First-principles data

We ran HSE06 on a neutral yttrium vacancy in intermetallic Mg3Y3PdGa2 (No. 157) (pure-element reservoirs, 27-atom supercell) (remark: doubtful: it includes the strain energy of another functional's geometry) and found that its E_f is 3.7 eV.
When magnesium on the nickel site in CaF2-type nickel disilicide (substitution level 1/16) is calculated with rVV10, the ΔE_sub is 3.1 eV.
When intermetallic FeRh4ZnIn2 (No. 123) is calculated with r2SCAN, the enthalpy of formation is -0.4 eV/atom.
When copper on the iron site in manganese iron phosphide (Mn3FeP2) (No. 6) (substitution level 1/4) is calculated with r2SCAN (remark: doubtful), the density of states N(E) averaged over approximately E_F ± 0.4 eV is 0.549 states/eV per atom, the spin polarisation near the Fermi level is 1.41 %, the total spin moment m_s of the cell is 3.942 μB and the maximum atom-resolved spin moment is 3.659 μB.
We ran r2SCAN on a neutral Nb vacancy (site 1 of 2) in MgGeNb2O8 (Cm) (36-atom cell) and found that its total spin moment m_s of the cell is 5 μB and its maximum atom-resolved spin moment is 1.072 μB.
We ran r2SCAN on a neutral Tl vacancy (10-fold site) in KTl (Cmce) (24-atom cell) (remark: doubtful: a label or description may not fit the structure that was computed) and found that its mean radial shift ⟨Δr⟩ of the defect's first neighbours (negative if inward) is -0.070 Å and its largest atomic shift in the host crystal is 1.250 Å.
When intermetallic LaZnAl (No. 44) is calculated with r2SCAN, the cell volume per atom is 23 Å³/atom.
We ran SevenNet-l3i5 (machine-learned potential) on the (001) surface of NaRhF6 (Fm-3m) (8.3 Å film) and found that its surface energy σ is 0.1 J m-2.
When the (10-10) intermetallic YNi2Ga surface (No. 194) (10.6-Å-thick slab) is calculated with LDA (remark: doubtful), the density of states N(E) averaged over approximately E_F ± 0.2 eV is 0.743 states/eV per atom.
When the (001) intermetallic YRuSn2 surface (No. 63) (7.4-Å-thick slab) is calculated with PBEsol, the density of states N(E) averaged over approximately E_F ± 0.2 eV is 0.625 states/eV per atom.
When zinc on the aluminum site in intermetallic Ru3CuAl4 (No. 123) (12.5% Zn doping) is calculated with r2SCAN, the a-axis lattice constant is 4.186 Å, the unit-cell edge length c is 6.010 Å, the average bond length at the dopant site (14 nearest neighbors) is 2.752 Å and the atomic volume change ΔΩ/Ω_0 is -0.026 %.
When Ag3In2GaSe6 (C2/m) is calculated with r2SCAN, the density of states N(E) averaged over approximately E_F ± 0.4 eV is 0.269 states/eV per atom and the ΔE_mix vs. R-3m AgInSe2 and R-3m AgGaSe2 is 6.485 meV/atom.
We ran PBEsol on intermetallic Hf3Ti2In (No. 65) and found that its theoretical band-gap energy is 0.0 eV.
We ran PBEsol on Cd1 Ga4 P4 S1 (No. 8) and found that its cell volume per atom is 21 Å³/atom.
We ran N12-SX on YPtAg2 (I4/mmm) and found that its density of states N(E) averaged over approximately E_F ± 0.4 eV is 0.242 states/eV per atom.
We ran HSE06 on intermetallic Mg6ZnAl (No. 187) and found that its density of states N(E) averaged over approximately E_F ± 0.4 eV is 0.322 states/eV per atom.
When C1 N1 Sc4 (No. 12) is calculated with HSE06, the density of states N(E) averaged over approximately E_F ± 0.2 eV is 0.377 states/eV per atom.
When O substituting for Cl in Cs2NaBiCl6 (Fm-3m) (1 in 18) is calculated with LDA, the total spin moment m_s of the cell is 1 μB and the maximum atom-resolved spin moment is 0.287 μB.
We ran PBEsol+DMFT on a neutral Cr vacancy in CrCo2Ge (Fm-3m) (32-atom cell) and found that its largest screened d-shell local moment in the paramagnetic phase is 2.917 μB and its max. d-shell μ_inst is 3.283 μB.
We ran PBEsol on Ti2TaMn3 (P4/mmm) and found that its theoretical band-gap energy is 0.0 eV.
We ran r2SCAN+D3(BJ) on S1 Sb2 Se2 (No. 8) and found that its K_0 is 36 GPa.
When the (100) surface of sodium cobalt oxide (Na3CoO2) (No. 136) (4.6-Å-thick slab) is calculated with PBEsol, the electron affinity is 1.5 eV.
When SbNS (P21/c) is calculated with TASK (remark: doubtful), the hole conductivity effective mass (directional harmonic mean) is 0.423 m_e.
We ran HSE06 on a sheet of ZrTi3Se8 and found that its electron affinity is 5.2 eV.
We ran r2SCAN on the (010) surface of hafnium titanium silicide (HfTiSi) (No. 62) (9.1-Å-thick slab) and found that its density of states N(E) averaged over approximately E_F ± 0.2 eV is 0.888 states/eV per atom.
We ran r2SCAN+SOC on a neutral copper-on-silver antisite defect in intermetallic CaAgCu4 (No. 216) (pure-element reservoirs, 24-atom supercell) (remark: doubtful: it includes the strain energy of another functional's geometry) and found that its E_f is 0.5 eV.
We ran PBEsol on a neutral Ga vacancy (site 5 of 6) in Ga6AlP4As3 (Imm2) (28-atom cell) and found that its mean radial shift ⟨Δr⟩ of the defect's first neighbours (negative if inward) is -0.212 Å and its largest atomic shift in the host crystal is 0.281 Å.
We ran HISS on zirconium on the scandium site (site 2 of 2) in scandium indium gallium nitride (ScInGaN3) (No. 156) (substitution level 1/6) (remark: doubtful) and found that its total spin moment m_s of the cell is 0.500 μB and its maximum atom-resolved spin moment is 0.076 μB.
When gallium orthotantalate (No. 60) is calculated with r2SCAN+D3(BJ), the cell volume per atom is 10 Å³/atom.
When intermetallic MnFeAl4 (No. 123) is calculated with PBEsol, the lowest optical-branch frequency at the BZ center (negative for an imaginary mode) is 161.8 cm^-1.
We ran LDA on the (100) intermetallic PdSn4 surface (No. 125) (12.9-Å-thick slab) and found that its density of states N(E) averaged over approximately E_F ± 0.2 eV is 0.532 states/eV per atom.
When vanadium on the niobium site in intermetallic Nb3Au (No. 223) (4.17% V doping) is calculated with PBEsol, the density of states N(E) averaged over approximately E_F ± 0.4 eV is 1.165 states/eV per atom, the spin polarisation near the Fermi level is 0.78 %, the total spin moment m_s of the cell is 1.117 μB and the maximum atom-resolved spin moment is 0.524 μB.